Calculated properties

crystal & case & functional & remark & result \\
\hline
aqueous silicon–hydrogen bond oxidation in the SiH(SiH3)F–H cluster model of Si with peracetic acid as the oxidizing agent & microsolvated by 3 additional H2O, c(etchant) = 1 mol/L, oxidation in multiple steps & LC-ωPBE-D3(BJ)/SMD//B3LYP-D4 & this method missed its lab check & Gibbs free energy of the reactant complex relative to the separated reactants at 25 °C 22.5 kJ/mol; relative Gibbs energy of TS1 (Si-O bond forming and H transfer, 25 °C, separated reactants taken as zero) 36.7 kJ/mol; Gibbs free energy change for forming the intermediate adduct from the separated reactants at 25 °C 36.2 kJ/mol; TS2 free energy relative to the sum of the isolated reactants (H-O forms as Si-H and O-O break with H transfer, T = 25 °C) 100.1 kJ/mol; Gibbs free energy of the product complex relative to the separated reactants at 25 °C -425.2 kJ/mol \\
aqueous cleavage of the Si-O bond of Si(NH2)(OH)2-OSiH3 (a cluster model of silicon oxynitride) by HO2⁻ (keeping its O-O bond) & 3 additional explicit H₂O, etchant at 1 mol L⁻¹, associative reaction path & r²SCAN-D4/SMD//B3LYP-D4 & this method missed its lab check & Gibbs free energy of the reactant complex relative to the separated reactants at 25 °C -14.7 kJ/mol; relative Gibbs energy of TS1 (Si-O bond forming and H transfer, 25 °C, separated reactants taken as zero) 29.7 kJ/mol; ΔG(INT1, adduct) at 25 °C relative to separated reactants 4.4 kJ/mol; relative free energy of the second transition structure (H transfer) at 25 °C, with the sum of the isolated reactants set to zero 9.5 kJ/mol; ΔG(IM2) relative to isolated reactants (adduct, T = 25 °C) -11.6 kJ/mol; free-energy change at 25 °C on going from the isolated reactants to the third transition state (formation of the Si-O bond) 23.7 kJ/mol \\
the aqueous cleavage of the W-O bond of WO2(OH)-OWO2OH (a cluster model of WO3) by H3PO4 & no further explicit waters, etchant at 1 mol/L, a path on which the metal first binds the new group & LC-ωPBE-D3(BJ)/SMD//B3LYP-D4 & this method missed its lab check; includes the metal's uptake of water; the metal may hold too few waters; forms with a further bridge, which can be much lower, were left out & Gibbs free energy of the reactant complex relative to the separated reactants at 25 °C -9.0 kJ/mol; ΔG of TS1 for W-O bond formation at 25 °C with respect to the separate reactants -0.3 kJ/mol; G_rel of the 1st intermediate (intact bond, new metal-bound group other than H2O, T = 25 °C, referenced to separated reactants) -23.8 kJ/mol; G_rel(TS2) at 25 °C (W–O bond making, isolated reactants = 0) -7.5 kJ/mol; G(INT2) − G(separated reactants) at 25 °C (bond intact, new non-aqua ligand on the metal) -17.2 kJ/mol; Gibbs free energy of the product complex relative to the separated reactants at 25 °C 7.4 kJ/mol \\
aqueous cleavage of the Si-H bond of Si(OSiH3)2(SiH3)-H (a cluster model of silicon's native oxide) by acid hydrolysis with H3O⁺ & 3 additional explicit water molecules, 1 M etchant, direct pathway without adduct formation & r²SCAN-D4/SMD//B3LYP-D4 & this method missed its lab check; probably too high, as the hydronium must stay beside the bond & Gibbs free energy of the reactant complex relative to the separated reactants at 25 °C 42.0 kJ/mol; G(TS) − ΣG(isolated reactants) at 25 °C for Si–O formation and Si–H scission with transfer of 3 H 105.0 kJ/mol; Gibbs free energy of the product complex relative to the separated reactants at 25 °C -49.6 kJ/mol \\
aqueous-phase oxidation of Zn(OH)(H2O)2-TeH (a model cluster for ZnTe) with Br2 at the Zn-Te bond & microsolvated by 3 additional H2O, c(etchant) = 1 mol/L, oxidation in multiple steps & PBE0-D3(BJ)/SMD//B3LYP-D4 & this method missed its lab check; includes the metal's uptake of water; the metal may hold too few waters & Gibbs free energy of the reactant complex relative to the separated reactants at 25 °C -1.5 kJ/mol; ΔG of TS1 for Te-Br bond formation at 25 °C with respect to the separate reactants 4.4 kJ/mol; ΔG_INT1 vs. separate reactants (bond unbroken, no new ligand other than H2O on the metal, 25 °C) -104.1 kJ/mol; free energy of the second intermediate with respect to the isolated reactants (bond unbroken, oxidant already split, no added non-aqua ligand on the metal), 25 °C -136.3 kJ/mol; Gibbs energy of the third intermediate relative to the separated reactants (with the bond whole and no new group other than water on the metal after the oxidant has split, 25 °C) -184.0 kJ/mol \\
the aqueous cleavage of the Al-N bond of AlCl2(H2O)-NHAl(OH)2(H2O) (a cluster model of AlN) by acid hydrolysis with H3O⁺ & 3 further explicit waters, etchant at 1 mol/L, hydrolysis & LC-ωPBE-D3(BJ)/SMD//B3LYP-D4 & this method missed its lab check; includes the metal's uptake of water; the metal may hold too few waters; forms with a further bridge, which can be much lower, were left out & Gibbs free energy of the reactant complex relative to the separated reactants at 25 °C -15.8 kJ/mol; free energy barrier to Al–N bond breaking measured from the isolated reactants at 25 °C 33.0 kJ/mol; Gibbs free energy of the product complex relative to the separated reactants at 25 °C -79.5 kJ/mol \\
Ge(OH)3-GeH3 as a germanium cluster model, Ge-Ge bond oxidized by H2O2(aq) with HF(aq) & nonconcerted oxidation, 3 additional explicit H₂O, 1 M preformed etchant complex & r²SCAN-D4/SMD//B3LYP-D4 & this method missed its lab check & Gibbs free energy of the reactant complex relative to the separated reactants at 25 °C 11.2 kJ/mol; G(TS1) − G(separated reactants), Ge-O forms, Ge-Ge breaks, 2 H transfers, 25 °C 80.4 kJ/mol; G(intermediate) − G(separated reactants) at 25 °C (bond cleaved, no new bond in its place) 52.8 kJ/mol; Gibbs energy of the second transition state relative to the separated reactants (Ge-O forms, O-O breaks and 3 H transfers, 25 °C) 88.0 kJ/mol; Gibbs free energy of the product complex relative to the separated reactants at 25 °C -359.8 kJ/mol \\
SiH2(OH)-SiH3 + ClO⁻ reaction in water (Si–Si bond oxidation, silicon cluster model) & one-step oxidation pathway at c_etchant = 1 M, model with 3 additional explicit H₂O & ωB97M-V/C-PCM//B3LYP-D4 & this method missed its lab check & Gibbs free energy of the reactant complex relative to the separated reactants at 25 °C 18.2 kJ/mol; Gibbs energy of the transition state relative to the separated reactants (2 Si-O bonds form, Si-Si breaks and O-Cl breaks, 25 °C) 35.4 kJ/mol; Gibbs free energy of the product complex relative to the separated reactants at 25 °C -506.5 kJ/mol \\
aqueous scission of the germanium–silicon bond in GeH(OH)2-SiH3 (a molecular model for SiGe) by HF in the presence of H3O⁺ & associative reaction path, 1 M etchant as a preformed complex, 3 added explicit waters & ωB97M-V/C-PCM//B3LYP-D4 & this method missed its lab check & Gibbs free energy of the reactant complex relative to the separated reactants at 25 °C 7.1 kJ/mol; free energy of TS1 with respect to the isolated reactants at 25 °C (Ge–F formation with 2 H transfers) 25.7 kJ/mol; Gibbs free energy change for forming the intermediate adduct from the separated reactants at 25 °C -8.6 kJ/mol; Gibbs free energy of TS2 (Ge–Si bond cleavage with 4 H transfers) relative to the separated reactants at 25 °C 188.1 kJ/mol; Gibbs free energy of the product complex relative to the separated reactants at 25 °C -12.6 kJ/mol \\
acid hydrolysis of the Si–O bond in the SiO2 cluster model Si(OSiH3)(OH)2-OSiH3 by aqueous H3O⁺ & 4 additional explicit H₂O, etchant at 1 mol L⁻¹, associative reaction path & LC-ωPBE-D3(BJ)/SMD//B3LYP-D4 & this method missed its lab check; probably too high, as the hydronium must stay beside the bond & Gibbs free energy of the reactant complex relative to the separated reactants at 25 °C 23.9 kJ/mol; ΔG(INT1, adduct) at 25 °C relative to separated reactants 73.2 kJ/mol; ΔG(IM2) relative to isolated reactants (adduct, T = 25 °C) 79.6 kJ/mol; relative Gibbs energy of intermediate 3 (adduct, 25 °C, separated reactants = 0) 82.4 kJ/mol; Gibbs free energy of the product complex relative to the separated reactants at 25 °C 48.5 kJ/mol \\
H2O2 oxidation of the Si-Si bond in SiH3-SiH3, a cluster model of silicon, in water & single-step oxidation mechanism, +1 explicit H2O, 1 M etchant & ωB97M-V/C-PCM//B3LYP-D4 & this method missed its lab check & Gibbs free energy of the reactant complex relative to the separated reactants at 25 °C 31.5 kJ/mol; relative Gibbs energy of the TS referenced to separated reactants (2 Si-O bonds formed, Si-Si bond broken, O-O bond broken, 25 °C) 143.9 kJ/mol; Gibbs free energy of the product complex relative to the separated reactants at 25 °C -480.1 kJ/mol \\
HF-induced Zr–O bond scission in ZrF3-OSi(OH)3 (a cluster representing zirconium silicate) in water & plus 3 explicit H2O, etchant conc. 1 M, route beginning with attachment of the incoming group to the metal & LC-ωPBE-D3(BJ)/SMD//B3LYP-D4 & this method missed its lab check; includes the metal's uptake of water; the metal may hold too few waters; forms with a further bridge, which can be much lower, were left out & Gibbs free energy of the reactant complex relative to the separated reactants at 25 °C -60.0 kJ/mol; relative Gibbs energy of TS1 (Zr-F bond forming and H transfer, 25 °C, separated reactants taken as zero) -26.3 kJ/mol; G_rel of the 1st intermediate (intact bond, new metal-bound group other than H2O, T = 25 °C, referenced to separated reactants) -69.1 kJ/mol; relative free energy of the second transition structure (H transfer) at 25 °C, with the sum of the isolated reactants set to zero -71.5 kJ/mol; G(INT2) − G(separated reactants) at 25 °C (bond intact, new non-aqua ligand on the metal) -71.5 kJ/mol; Gibbs free energy of TS3 (Zr-O bond cleavage) relative to the separated reactants at 25 °C -48.1 kJ/mol \\
F⁻ attack on the germanium model cluster Ge(GeH3)(OH)2-GeH3 with Ge–Ge bond rupture in aqueous solution & no explicit water beyond the model, etchant concentration 1 mol·L⁻¹, associative mechanism & LC-ωPBE-D3(BJ)/SMD//B3LYP-D4 & this method missed its lab check; with so few waters the separated reactants lie too high, so the etchant seems too reactive & Gibbs free energy of the reactant complex relative to the separated reactants at 25 °C -20.2 kJ/mol; ΔG of TS1 for Ge-F bond formation at 25 °C with respect to the separate reactants -3.8 kJ/mol; ΔG(INT1, adduct) at 25 °C relative to separated reactants -15.4 kJ/mol; G_rel of the second TS (Ge–Ge bond rupture, 25 °C, zero at the isolated reactants) 44.6 kJ/mol; Gibbs free energy of the second intermediate (bond cleaved, new group on the central atom) relative to the separated reactants at 25 °C 38.2 kJ/mol; free energy of the H-transfer transition state TS3 relative to the isolated reactants at 25 °C 59.1 kJ/mol \\
Si–O bond scission in aqueous Si(OSiH3)3-OSiH3, a molecular model of SiO2, by H2O with the aid of NH3 & 3 additional explicit H₂O, etchant at 1 mol L⁻¹, associative reaction path & r²SCAN-D4/SMD//B3LYP-D4 & this method missed its lab check & Gibbs free energy of the reactant complex relative to the separated reactants at 25 °C 35.4 kJ/mol; relative Gibbs energy of TS1 (Si-O bond forming and H transfer, 25 °C, separated reactants taken as zero) 67.5 kJ/mol; Gibbs free energy change for forming the intermediate adduct from the separated reactants at 25 °C 28.7 kJ/mol; G(TS2) − G(separated reactants) for the Si–O bond-breaking step at 25 °C 60.4 kJ/mol; Gibbs free energy of the product complex relative to the separated reactants at 25 °C 8.6 kJ/mol \\
Ge-H bond of GeH3-H broken by aqueous OH⁻ in the presence of N(CH3)4⁺ & associative reaction path, 1 M etchant as a preformed complex, 3 added explicit waters & r²SCAN-D4/SMD//B3LYP-D4 & this method missed its lab check & Gibbs free energy of the reactant complex relative to the separated reactants at 25 °C 20.9 kJ/mol; ΔG(INT1, adduct) at 25 °C relative to separated reactants 102.3 kJ/mol; Gibbs free energy of the second intermediate (bond cleaved, new group on the central atom) relative to the separated reactants at 25 °C 94.0 kJ/mol; Gibbs free energy of the product complex relative to the separated reactants at 25 °C 9.2 kJ/mol \\
the aqueous cleavage of the Si-O bond of Si(OH)2-O in the ring Si(OH)2O(SiH2O)2 (a cluster model of strained SiO2) by H3PO4 with H3O⁺ & 3 further explicit waters, etchant at 1 mol/L, its parts already together, associative path & PBE0-D3(BJ)/SMD//B3LYP-D4 & this method missed its lab check & Gibbs free energy of the reactant complex relative to the separated reactants at 25 °C 24.0 kJ/mol; ΔG of TS1 for Si-O bond formation at 25 °C with respect to the separate reactants 63.5 kJ/mol; ΔG(INT1, adduct) at 25 °C relative to separated reactants 53.4 kJ/mol; Gibbs free energy of TS2 (2 H transfers) relative to the separated reactants at 25 °C 63.3 kJ/mol; ΔG(IM2) relative to isolated reactants (adduct, T = 25 °C) 57.3 kJ/mol; G_rel of TS3 (breaking Si···O bond, 2 H transfers, zero at separated reactants, 25 °C) 65.3 kJ/mol \\
ClO⁻-mediated Ge–Ge bond oxidation of the Ge model cluster Ge(OH)3–GeH3 in water & one-step oxidation pathway at c_etchant = 1 M, model with 3 additional explicit H₂O & ωB97M-V/C-PCM//B3LYP-D4 & this method missed its lab check & Gibbs free energy of the reactant complex relative to the separated reactants at 25 °C 13.8 kJ/mol; Gibbs energy of the transition state relative to the separated reactants (2 Ge-O bonds form, Ge-Ge breaks and O-Cl breaks, 25 °C) 69.1 kJ/mol; Gibbs free energy of the product complex relative to the separated reactants at 25 °C -345.7 kJ/mol \\
hydrolysis of the Si–N bond in the SiBN cluster model SiF3-NHBH2 by H2O in aqueous solution & associative mechanism, in pure water, 3 extra water molecules treated explicitly & DLPNO-CCSD(T)/CBS//B3LYP-D4 plus ωB97M-V/SMD solvation & this method missed its lab check & Gibbs free energy of the reactant complex relative to the separated reactants at 25 °C 24.9 kJ/mol; ΔG(INT1, adduct) at 25 °C relative to separated reactants 12.7 kJ/mol; Gibbs free energy of TS2 (3 H transfers) relative to the separated reactants at 25 °C 61.7 kJ/mol; ΔG(IM2) relative to isolated reactants (adduct, T = 25 °C) 20.2 kJ/mol; Gibbs free energy of the product complex relative to the separated reactants at 25 °C -25.8 kJ/mol \\
aqueous oxidation of the Si-H bond of SiH(GeH3)2-H (a SiGe cluster model) by H2O2 with HCl & one-step oxidation mechanism, with 3 additional explicit waters, etchant as a preformed complex at 1 M & r²SCAN-D4/SMD//B3LYP-D4 & this method missed its lab check & Gibbs free energy of the reactant complex relative to the separated reactants at 25 °C 31.5 kJ/mol; TS free energy vs. isolated reactants (Si-O and H-O made, Si-H and O-O broken, with H transfer) at 25 °C 86.5 kJ/mol; Gibbs free energy of the product complex relative to the separated reactants at 25 °C -401.1 kJ/mol \\
aqueous cleavage of the Ga-O bond of Ga(OH)2(H2O)-OSn(OH)3 (a cluster model of an oxide of In, Ga, Zn or Sn, such as IGZO or ITO) by HF with H3O⁺ & extra explicit H2O: 3, etchant: 1 mol/L, preassociated, pathway: metal binds incoming ligand first & ωB97M-V/SMD//B3LYP-D4 & this method missed its lab check; includes the metal's uptake of water; the metal may hold too few waters; forms with a further bridge, which can be much lower, were left out & Gibbs free energy of the reactant complex relative to the separated reactants at 25 °C -108.9 kJ/mol; free energy of TS1 with respect to the isolated reactants at 25 °C (Ga–F formation with 2 H transfers) -84.6 kJ/mol; relative free energy of the pre-cleavage intermediate carrying a new non-aqua ligand on the metal (25 °C, sum of isolated reactants set to zero) -137.4 kJ/mol; G_rel of transition state 2 (H transfer and Ga–O bond rupture, 25 °C, zero at the isolated reactants) -83.2 kJ/mol; Gibbs free energy of the product complex relative to the separated reactants at 25 °C -120.0 kJ/mol \\
aqueous cleavage of the Si-O bond of Si-OH at a corner of the cage Si4O6, whose other corners bear H (a cluster model of SiO2) by water (helped by H3PO4) & 3 additional explicit H₂O, etchant at 1 mol L⁻¹, associative reaction path & ωB97M-V/SMD//B3LYP-D4 & this method missed its lab check & Gibbs free energy of the reactant complex relative to the separated reactants at 25 °C 14.9 kJ/mol; ΔG of TS1 for Si-O bond formation at 25 °C with respect to the separate reactants 49.0 kJ/mol; ΔG(INT1, adduct) at 25 °C relative to separated reactants 36.0 kJ/mol; relative Gibbs energy of intermediate 3 (adduct, 25 °C, separated reactants = 0) 37.0 kJ/mol; ΔG(TS4) vs. separated reactants (Si–O cleavage, 25 °C) 47.4 kJ/mol; Gibbs free energy of the product complex relative to the separated reactants at 25 °C 18.2 kJ/mol \\
aqueous cleavage of the Si-N bond of Si(SiH3)2(NH2)-NHSiH3 (a cluster model of silicon-rich nitride) by F⁻ & 3 additional explicit H₂O, etchant at 1 mol L⁻¹, associative reaction path & r²SCAN-D4/SMD//B3LYP-D4 & this method missed its lab check & Gibbs free energy of the reactant complex relative to the separated reactants at 25 °C 20.7 kJ/mol; ΔG of TS1 for Si-F bond formation at 25 °C with respect to the separate reactants 31.5 kJ/mol; ΔG(INT1, adduct) at 25 °C relative to separated reactants 27.5 kJ/mol; relative free energy of the second transition structure (H transfer) at 25 °C, with the sum of the isolated reactants set to zero 58.5 kJ/mol; ΔG(IM2) relative to isolated reactants (adduct, T = 25 °C) 64.0 kJ/mol; Gibbs free energy of the product complex relative to the separated reactants at 25 °C 9.9 kJ/mol \\
In–As bond cleavage in In(OH)2(H2O)-AsH2 (a cluster model of InAs) by OH⁻ in aqueous solution & etchant at 1 mol/L, no additional explicit waters, hydrolysis path & LC-ωPBE-D3(BJ)/SMD//B3LYP-D4 & this method missed its lab check; includes the metal's uptake of water; the metal may hold too few waters; with so few waters the separated reactants lie too high, so the etchant seems too reactive & Gibbs free energy of the reactant complex relative to the separated reactants at 25 °C -73.6 kJ/mol; ΔG‡ of the first step (concerted In–O formation and In–As cleavage) measured from the separated reactants at 25 °C 29.8 kJ/mol; free energy of intermediate INT relative to the separated reactants, cleaved bond and no new ligand other than water on the metal, 25 °C 25.4 kJ/mol; relative free energy of the second transition structure (H transfer) at 25 °C, with the sum of the isolated reactants set to zero 24.6 kJ/mol; Gibbs free energy of the product complex relative to the separated reactants at 25 °C -36.3 kJ/mol \\
aqueous oxidation of the Si-Si bond of SiF3-SiH2CH3 (a cluster model of carbon-doped silicon) by H2O2 & microsolvated by 3 additional H2O, c(etchant) = 1 mol/L, oxidation in multiple steps & r²SCAN-D4/SMD//B3LYP-D4 & this method missed its lab check & Gibbs free energy of the reactant complex relative to the separated reactants at 25 °C 25.5 kJ/mol; Gibbs free energy change for forming the intermediate adduct from the separated reactants at 25 °C 24.5 kJ/mol; second transition-state free energy at 25 °C for silicon–oxygen bond formation with hydrogen transfer and cleavage of the Si–Si and O–O bonds, referenced to infinitely separated reactants 22.6 kJ/mol; Gibbs free energy of the product complex relative to the separated reactants at 25 °C -534.1 kJ/mol \\